Crystal, Space group, Case, Method, Remark, Formation energy E_f [eV]
Nb₂Ta₅Ti, I4/mmm, "neutral tantalum-on-niobium antisite, 32-atom host supercell, chemical potentials taken from the elemental phases", PET-OMat-S (machine-learned potential), -, -0.02
Mo2CrRuN4, P3m1, "neutral Ru vacancy, 32-atom cell, from the pure elements", r²SCAN, -, -2.54
AuRbS₂O₈, P1̄, "neutral gold interstitial, 36-atom host supercell, chemical potentials taken from the elemental phases", HSE, -, 1.57
ZnPt₂IrSc₄, R3̄m, "neutral scandium-on-platinum antisite, 32-atom host supercell, chemical potentials taken from the elemental phases", r2SCAN+SOC, -, 3.30
Ni₄Ti₃As₄, I4̄2m, "neutral nickel-on-titanium antisite (site 2 of 2), 33-atom host supercell, chemical potentials taken from the elemental phases", HSE, doubtful: it includes the strain energy of another functional's geometry, 3.29
Ru₂W₂NbTa₃, Pmm2, "neutral ruthenium vacancy defect, 32-atom host supercell, chemical potentials taken from the elemental phases", r²SCAN, -, 2.74
PdSrSb, P6₃/mmc, "neutral antimony interstitial, 24-atom host supercell, chemical potentials taken from the elemental phases", HSE, doubtful: it includes the strain energy of another functional's geometry, 0.46
Zn₅CuHf₆, C2/m, "neutral hafnium vacancy defect (next to 1 Cu and 7 Zn), 24-atom host supercell, chemical potentials taken from the elemental phases", HSE, doubtful: it includes the strain energy of another functional's geometry, 1.73
Ga₃InS₄, R3m, "neutral sulfur vacancy defect (site 1 of 4), 32-atom host supercell, chemical potentials taken from the elemental phases", DFT-LDA, doubtful: it includes the strain energy of another functional's geometry, 3.39
CuRh, P4/nmm, "neutral copper vacancy defect, Rh-rich limit, 32-atom supercell", MACE-MPA-0 (machine-learned potential), -, 1.35
NbTi₂Cr₂N₅, I4mm, "neutral chromium vacancy defect (site 2 of 2), 50-atom host supercell, chemical potentials taken from the elemental phases", SevenNet-l3i5 (machine-learned potential), not the ground state, 0.81
Zn₃PdY₃Si₂, P31m, "neutral yttrium vacancy defect, 27-atom host supercell, chemical potentials taken from the elemental phases", GGA-PBEsol, -, 3.85
Ga₂FeZr₆, P6̄2m, "neutral gallium vacancy defect, 27-atom host supercell, chemical potentials taken from the elemental phases", GGA-PBEsol, -, 3.07
Sn₂Ru₃Nb₂, R3m, "neutral tin vacancy defect (13-fold site), 28-atom host supercell, chemical potentials taken from the elemental phases", HSE, doubtful: it includes the strain energy of another functional's geometry, 5.42
MgPtNiAl, F-43m, "neutral Al-on-Ni antisite, 32-atom cell, from the pure elements", GGA-PBEsol, -, 0.74
InZr₂S₄, P2/m, "neutral zirconium vacancy defect (site 1 of 2), 28-atom host supercell, chemical potentials taken from the elemental phases", HSE, doubtful: it includes the strain energy of another functional's geometry, 3.38
Ag₆SrBa₂, P3̄1m, "neutral barium vacancy defect, 27-atom host supercell, chemical potentials taken from the elemental phases", MACE-MPA-0 (machine-learned potential), -, 2.57
Al₄Ga₃Ba, P4/mmm, "neutral hydrogen in an interstitial position, 32-atom host supercell, chemical potentials taken from the elemental phases", r²SCAN, -, 0.61
ZnCd₅Se₄Te₂, Cm, "neutral selenium vacancy defect (site 1 of 4), 36-atom host supercell, chemical potentials taken from the elemental phases", SOGGA, doubtful: it includes the strain energy of another functional's geometry, 2.93
ZnCd₄Te₅, Cm, "neutral cadmium vacancy defect (site 4 of 4), 30-atom host supercell, chemical potentials taken from the elemental phases", AM05, doubtful: it includes the strain energy of another functional's geometry, 2.52
In6PAs2Sb3, Cm, "neutral As vacancy (site 2 of 2), 24-atom cell, from the pure elements", r2SCAN+D3(BJ), -, 2.51
Ga₆NP₃As₂, Pm, "neutral arsenic vacancy defect (site 1 of 2), 24-atom host supercell, chemical potentials taken from the elemental phases", r²SCAN, -, 3.04
Pb₅S₂Se₂Te, Cm, "neutral selenium vacancy defect (site 2 of 2), 30-atom host supercell, chemical potentials taken from the elemental phases", PET-MAD-S 1.6 (machine-learned potential), -, 2.74
Ga₄In₄P₃As₅, Pm, "neutral arsenic-on-indium antisite (site 4 of 4), 32-atom host supercell, chemical potentials taken from the elemental phases", r²SCAN, -, 1.81
Ni₂CoMgC, P4/mmm, "neutral nickel vacancy defect, 30-atom host supercell, chemical potentials taken from the elemental phases", HSE, doubtful: it includes the strain energy of another functional's geometry, 0.83
SnPb₂SeTe₂, P3m1, "neutral selenium-on-tellurium antisite (next to 3 Pb and 3 Sn), 24-atom host supercell, chemical potentials taken from the elemental phases", PET-OMat-S (machine-learned potential), -, -0.25
Pd₂MgAs, Pnma, "neutral magnesium vacancy defect, 32-atom host supercell, chemical potentials taken from the elemental phases", PET-MAD-S 1.6 (machine-learned potential), -, 2.03
Al₂GaAu₃, P2₁/m, "neutral gold vacancy defect (next to 3 Al, 3 Au and 3 Ga), 24-atom host supercell, chemical potentials taken from the elemental phases", GGA-PBEsol, -, 1.13
V₂W₂S₇Se, P3m1, "neutral vanadium-on-tungsten antisite (site 2 of 2), 36-atom host supercell, chemical potentials taken from the elemental phases", rVV10, -, -0.21
Al₃Zn₃Ti₂, Pmmm, "neutral aluminum vacancy defect (site 2 of 3), 32-atom host supercell, chemical potentials taken from the elemental phases", optB88-vdW, doubtful: it includes the strain energy of another functional's geometry, 2.05
Sc₂TeSe, P6̄m2, "neutral helium in an interstitial position, 36-atom host supercell, chemical potentials taken from the elemental phases", GGA-PBEsol, -, 1.58
Ta4AlGe, I422, "neutral Ta-on-Ge antisite, 24-atom cell, from the pure elements", GGA-PBEsol, -, 3.49